DFT results

Compound & Symmetry & System & Method & Remark & Result \\
\hline
amorphous oxide with a metal composition of In:Ga:Zn = 3:1:2 & - & O atom (neighbours Zn at 1.98 Å (which has 4 O), Zn at 1.99 Å (5 O), In at 2.12 Å (6 O), In at 2.26 Å (5 O)), defect-free, quenched sample 6 & LAK ΔSCF on r²SCAN geometries & not checked against measurements; a learned potential made the glass & core-level O 1s binding-energy shift (relative to its element's mean in the defect-free film) 0.00 eV \\
amorphous oxide with a metal composition of In:Ga:Zn = 1:3:2 & - & O atom (neighbours Ga at 1.83 Å (which has 4 O), Ga at 1.88 Å (4 O), Zn at 2.02 Å (4 O)), defect-free, quenched sample 5 & r²SCAN ΔSCF & not checked against measurements; a learned potential made the glass & core-level O 1s binding-energy shift (relative to its element's mean in the defect-free film) -0.13 eV \\
adsorbate-free Mo (110) facet & - & O atom (in C10H14CuO4; bonded to C, and to 2 Mo of the surface; O-C 1.45 Å, O-surface Mo 2.10 to 2.18 Å) of the adsorbed product of the step Cu(acac)2 → Cu(acac)* + acac*, coverage 0.89 per nm² & r²SCAN ΔSCF on r²SCAN+rVV10 geometries & not checked against measurements; the product may have lower forms & core-level O 1s binding-energy shift (relative to O bonded to 2 H in gaseous H2O, after adding the adsorbate-free surface's work function) -4.20 eV; initial-state part of the O 1s shift (relative to O bonded to 2 H in gaseous H2O, after adding the adsorbate-free surface's work function) 1.35 eV; final-state (screening) part of the O 1s shift (relative to O bonded to 2 H in gaseous H2O, after adding the adsorbate-free surface's work function) -5.55 eV \\
a-InGaZnO$_{4}$ cooled at a rate of 270 × 10¹² K/s & - & O atom (neighbours Zn at 1.87 Å (which has 4 O), Zn at 1.94 Å (4 O), In at 2.03 Å (5 O)), defect-free, quenched sample 3 & LAK ΔSCF on r²SCAN geometries & not checked against measurements; a learned potential made the glass & core-level O 1s binding-energy shift (relative to its element's mean in the defect-free film) -1.12 eV \\
Al-doped HfO$_{2}$/SiO$_{2}$/Si(001) & - & O atom (bonded to 2 Si at 1.62 Å with an angle of 152°; 3.3 Å from the defect's centre; 1.0 Å into the amorphous SiO2 from the Si/SiO2 interface at the channel's upper face) at a Si dangling bond (backed by three Si) (charge +1; 1.0 Å into the Si from the Si/SiO2 interface at the channel's upper face) in a stack & PBEsol ΔSCF on HSE06 geometries & atoms' shifts narrowly missed their lab check; one small model of the interface & core-level O 1s binding-energy shift (relative to the mean line inside the amorphous SiO2 on the channel's upper face without the defect) -0.68 eV; initial-state part of the O 1s shift (relative to the mean line inside the amorphous SiO2 on the channel's upper face without the defect) 0.36 eV; final-state (screening) part of the O 1s shift (relative to the mean line inside the amorphous SiO2 on the channel's upper face without the defect) -1.04 eV \\
4H-SiC & P63mc & O on C's site next to P on Si's site, 4H polytype, charge +1, on the Si site with 4 C at 1.88 to 1.89 Å and the C site with 4 Si at 1.88 to 1.90 Å, atom: O with 3 Si at 1.78 to 1.82 Å, part of the defect & r²SCAN ΔSCF & such values missed their lab check & core-level O 1s binding-energy shift (relative to O on C's site at charge +2) -1.25 eV; initial-state part of the O 1s shift (relative to O on C's site at charge +2) -1.81 eV; final-state (screening) part of the O 1s shift (relative to O on C's site at charge +2) 0.56 eV \\
HfZrO4 & Pc & Al on Hf's site, polar orthorhombic phase, Hf and Zr in alternate (001) planes, charge -1, atom: O with 1 Al at 2.04 Å, 2 Zr at 2.10 to 2.26 Å and 1 Hf at 2.33 Å, 2.0 Å from the defect & HSE06 ΔSCF on r²SCAN geometries & such values missed their lab check & core-level O 1s binding-energy shift (relative to the same site in the perfect crystal) -0.53 eV; core-level O 1s binding-energy shift (relative to the mean over O's sites in the perfect crystal) -0.28 eV \\
adsorbate-free Co (0001) facet & - & O atom (bonded to C, and to 3 Co of the surface; accepting an H bond from O) of intact adsorbed acetylacetone (enol), coverage 1.19 per nm² & RPBE ΔSCF on r²SCAN+rVV10 geometries & not checked against measurements & core-level O 1s binding-energy shift (relative to O bonded to C in gaseous Hacac, after adding the adsorbate-free surface's work function) -1.07 eV \\
amorphous-phase Ga$_{2}$O$_{3}$ & - & O atom (neighbours Ga at 1.81 Å (which has 4 O), Ga at 1.96 Å (5 O), Ga at 2.07 Å (4 O); 2.69 Å from the defect) at interstitial H (charge -1; as H on metal; nearest metals Ga at 1.5 Å, Ga at 2.9 Å, Ga at 2.9 Å, Ga at 3.0 Å and Ga at 3.3 Å) & HSE06 ΔSCF on r²SCAN geometries & not checked against measurements; a learned potential made the glass; usually not the lowest form at this charge; without the cell's charged background, about 0.2 eV higher per unit of positive charge & core-level O 1s binding-energy shift (relative to its element's mean in the defect-free film) -0.82 eV \\
α-quartz SiO2 & P3221 & B on Si's site next to interstitial H, charge 0, atom: O with 1 H at 0.97 Å and 1 Si at 1.63 Å, 1.0 Å from the defect & HSE06 ΔSCF on r²SCAN geometries & such values missed their lab check & core-level O 1s binding-energy shift (relative to the perfect crystal) 0.29 eV \\
α-Al2O3 & R-3c & C on Al's site next to a vacancy of Al, charge -2, atom: O with 3 Al at 1.76 to 1.85 Å, 2.0 Å from the defect & PBEsol ΔSCF on r²SCAN geometries & such values missed their lab check & core-level O 1s binding-energy shift (relative to the perfect crystal) -1.86 eV \\
am-HfO$_{2}$ with a surface OH concentration of 6.7 per nm² & - & O atom (in C2F3O2; bonded to C, and to Hf of the surface; one of 2 alike) of reacted CF3COOH (split into C2F3O2 (on Hf) and H (on O)), coverage 0.84 per nm² & r²SCAN ΔSCF on r²SCAN+rVV10 geometries & not checked against measurements; one small patch, and a learned potential made the glass; other products may be lower & core-level O 1s binding-energy shift (relative to O bonded to C in gaseous CF3COOH) -2.61 eV; initial-state part of the O 1s shift (relative to O bonded to C in gaseous CF3COOH) -0.81 eV; final-state (screening) part of the O 1s shift (relative to O bonded to C in gaseous CF3COOH) -1.80 eV \\
amorphous In-Ga-O with In:Ga = 1:1 & - & O atom (neighbours Ga at 1.90 Å (which has 5 O), In at 2.10 Å (6 O), In at 2.13 Å (5 O), Ga at 2.24 Å (5 O); 3.43 Å from the defect) at an O vacancy holding one H (charge +1; as H on metal; the missing O was bonded to 1 In and 2 Ga; nearest metals Ga at 1.8 Å, In at 2.0 Å, Ga at 2.7 Å, Ga at 3.0 Å and In at 3.2 Å) & LAK ΔSCF on r²SCAN geometries & not checked against measurements; a learned potential made the glass; without the cell's charged background, about 0.2 eV higher per unit of positive charge & core-level O 1s binding-energy shift (relative to its element's mean in the defect-free film) -0.08 eV \\
amorphous oxide with a metal composition of In:Ga:Zn = 1:3:6 & - & O atom (neighbours Ga at 1.86 Å (which has 4 O), Zn at 1.96 Å (4 O), In at 2.15 Å (6 O); 2.49 Å from the defect) at an O vacancy (charge +2; the missing O was bonded to 1 Ga and 3 Zn; nearest metals Zn at 2.1 Å, Ga at 2.3 Å, Zn at 2.5 Å, Zn at 2.6 Å and Zn at 3.1 Å) & r²SCAN ΔSCF & not checked against measurements; a learned potential made the glass; includes a lasting rearrangement of the glass; without the cell's charged background, about 0.2 eV higher per unit of positive charge & core-level O 1s binding-energy shift (relative to its element's mean in the defect-free film) -0.48 eV \\
amorphous oxide with a metal composition of In:Ga:Zn = 1:2:1 & - & O atom (of a hydroxyl; neighbours Zn at 1.92 Å (which has 4 O), Zn at 1.99 Å (5 O); H at 0.964 Å; 0.96 Å from the defect) at interstitial H (charge +1; as a hydroxyl; nearest metals Zn at 2.4 Å, Zn at 2.5 Å, Zn at 2.7 Å, Ga at 3.1 Å and Ga at 3.1 Å) & HSE06 ΔSCF on r²SCAN geometries & a learned potential made the glass; without the cell's charged background, about 0.2 eV higher per unit of positive charge & core-level O 1s binding-energy shift (relative to its element's mean in the defect-free film) 1.30 eV \\
wurtzite ZnO & P63mc & vacancy of O next to a vacancy of O, charge +2, atom: O with 4 Zn at 1.89 to 2.03 Å, 3.2 Å from the defect & r²SCAN ΔSCF & such values missed their lab check & core-level O 1s binding-energy shift (relative to the perfect crystal) 0.88 eV; initial-state part of the O 1s shift (relative to the perfect crystal) 1.02 eV; final-state (screening) part of the O 1s shift (relative to the perfect crystal) -0.14 eV \\